When Ti substituting for Nb in NbVO5 (C2/m) (1 in 6) is calculated with r2SCAN (remark: doubtful: it includes the strain energy of another functional's geometry), the substitution energy E_sub is 1.62 eV.
When Fe substituting for Cu (site 2 of 2) in CaMg6Cu6 (C2/m) (1 in 12) is calculated with HSE06, the substitution energy E_sub is 0.55 eV.
We ran PET-OMat-S (machine-learned potential) on Al substituting for Sn (next to 4 S and 2 Se) in Hf2Sn2S7Se (Pm) (1 in 4) (remark: doubtful: it includes the strain energy of another functional's geometry) and found that its substitution energy E_sub is -0.74 eV.
We ran PBEsol on an Y-on-Sc substitution (10-fold site) in Zn5PdSc2 (P2_1/m) (1/8 substitution) and found that its substitution energy E_sub is 0.11 eV.
We ran SevenNet-0 (machine-learned potential) on a Cd-on-Mg substitution in Ag4MgCa (F-43m) (1/4 substitution) and found that its substitution energy E_sub is -0.04 eV.
When a Te-on-P substitution (site 2 of 5) in In6P5As (Pm) (1/10 substitution) is calculated with PBEsol (remark: doubtful), the substitution energy E_sub is 0.59 eV.
When S substituting for N (site 1 of 3) in Hf2Zr4CN5 (Pmmm) (1 in 20) is calculated with r2SCAN, the substitution energy E_sub is 2.39 eV.
We ran PBEsol on Ge substituting for As (site 2 of 3) in Ga8PAs5Sb2 (Pmm2) (1 in 10) and found that its substitution energy E_sub is 0.94 eV.
When a Re-on-Mo substitution (next to 2 V and 6 W) in Mo6W5V (Immm) (1/12 substitution) is calculated with r2SCAN, the substitution energy E_sub is -0.24 eV.
When a Hg-on-Al substitution (4-fold site) in Al4NiSc (P2_1/m) (1/16 substitution) is calculated with r2SCAN+SOC, the substitution energy E_sub is 0.99 eV.
We ran r2SCAN on a Pd-on-Pt substitution in L12 AgPt3 (Pm-3m) (1/24 substitution) and found that its substitution energy E_sub is -0.09 eV.
When Ti substituting for Mn in Ge2MnSe4 (R-3m) (1 in 4) is calculated with PET-OMat-S (machine-learned potential) (remark: doubtful: it includes the strain energy of another functional's geometry), the substitution energy E_sub is -1.49 eV.
When a Ga-on-Al substitution in AlInSrGe2 (P3m1) (1/9 substitution) is calculated with PBEsol, the substitution energy E_sub is 0.14 eV.
We ran HSE06 on an Au-on-Zn substitution (site 2 of 3) in Al3Zn4La2Si (C222) (1/12 substitution) and found that its substitution energy E_sub is -0.92 eV.
When a Cu-on-Co substitution in CoCrV2 (P4/mmm) (1/8 substitution) is calculated with r2SCAN (remark: doubtful), the substitution energy E_sub is 0.97 eV.
When an Au-on-Ru substitution in Ga2Ru2La (I4/mmm) (1/10 substitution) is calculated with r2SCAN, the substitution energy E_sub is -1.10 eV.
We ran r2SCAN on a Co-on-Ni substitution (next to 8 Ni and 4 V) in Ni5V4 (I4/mmm) (1/15 substitution) and found that its substitution energy E_sub is 0.40 eV.
When Cd substituting for Mg in Mg2Sc6CO (Fm-3m) (1 in 6) is calculated with MACE-MPA-0 (machine-learned potential), the substitution energy E_sub is -0.69 eV.
When an Al-on-Pt substitution in PtTa (Pmma) (1/16 substitution) is calculated with SevenNet-0 (machine-learned potential), the substitution energy E_sub is 0.46 eV.
When a Ti-on-vanadium substitution (next to 4 Al, 1 Mn and 9 V) in AlMnV4 (P4/mmm) (1/16 substitution) is calculated with r2SCAN+SOC, the substitution energy E_sub is -0.22 eV.
When Nb substituting for Sc (next to 10 In and 2 Sc) in Sc3In7 (P-1) (1 in 9) is calculated with PET-MAD-S 1.6 (machine-learned potential), the substitution energy E_sub is 1.37 eV.
When an In-on-Al substitution (next to 6 Al, 6 Ni and 2 Pt) in Al3Ni2Pt (Pmmm) (1/12 substitution) is calculated with r2SCAN+SOC (remark: doubtful: it includes the strain energy of another functional's geometry), the substitution energy E_sub is 1.45 eV.
When a Hf-on-Sb substitution (next to 6 Te) in GeSb4STe6 (P-3m1) (1/12 substitution) is calculated with BLYP (remark: doubtful: it includes the strain energy of another functional's geometry), the substitution energy E_sub is -1.54 eV.
When a Cd-on-In substitution in Ga2In4PdLa (P4/mmm) (1/16 substitution) is calculated with PET-OMAD-S (machine-learned potential), the substitution energy E_sub is -0.10 eV.